Computed values

At the PBEsol level, ScBN<sub>2</sub> (P3m1, no. 156) (remark: doubtful) shows a m<sub>e</sub>* of 0.92 m_e.
According to PBE+D3(BJ), LiH2N (P42/ncm) has a m<sub>e</sub>* of 0.53 m_e.
According to PBE+D3, KNaH2Te2 (Pm) has a m<sub>e</sub>* of 0.31 m_e.
According to PBEsol+D3, MgLi<sub>6</sub>F<sub>8</sub> (Fm-3m, no. 225) has a m<sub>e</sub>* of 0.72 m_e.
At the PBEsol level, YAlO3 (Pnma) (+1% uniaxial strain along [001]) (remark: doubtful) shows a m<sub>e</sub>* of 1.43 m_e.
According to mBJ, Be<sub>2</sub>RbBO<sub>3</sub>F<sub>2</sub> (R32, no. 155) (-1% strain applied along the [0001] axis) has a m<sub>e</sub>* of 0.64 m_e.
At the r2SCAN+D3(BJ) level, Hf3ZrSe8 (C2/m) (-2% biaxial strain in the (100) plane) (remark: doubtful) shows a m<sub>e</sub>* of 0.41 m_e.
At the PBEsol level, Hf2ZrGeO8 (P2/m) (-1.5% biaxial strain in the (001) plane, other dimensions held) shows a m<sub>e</sub>* of 0.55 m_e.
At the PBEsol level, SnTi<sub>2</sub>PbO<sub>6</sub> (P4mm, no. 99) (-0.75% (110) biaxial strain) (remark: doubtful) shows a m<sub>e</sub>* of 0.89 m_e.
At the PBE level, Hf3Ge3N8 (Imm2) shows a m<sub>e</sub>* of 0.21 m_e.
According to PBE, α-aluminum hydride (-0.8% (0001) biaxial strain) has a m<sub>e</sub>* of 0.31 m_e.
According to rVV10, AlB<sub>3</sub>N<sub>4</sub> (Amm2, no. 38) has a m<sub>e</sub>* of 0.90 m_e.
According to PBE, SiGeN<sub>2</sub>O (Cc, no. 9) (under uniaxial strain of +2% in the [100] direction, other dimensions fixed) has a m<sub>e</sub>* of 0.42 m_e.
According to PBE, Ge<sub>5</sub>SiN<sub>8</sub> (R-3m, no. 166) (remark: doubtful: the result may have an error that comes from the set-up or the analysis) has a m<sub>e</sub>* of 0.32 m_e.
At the PBE+D3(BJ) level, Ag<sub>2</sub>Mg<sub>3</sub>S<sub>4</sub> (P-43m, no. 215) shows a m<sub>e</sub>* of 0.15 m_e.
According to PBE+D3(BJ), CaSrPI (Pmm2, no. 25) has a m<sub>e</sub>* of 0.32 m_e.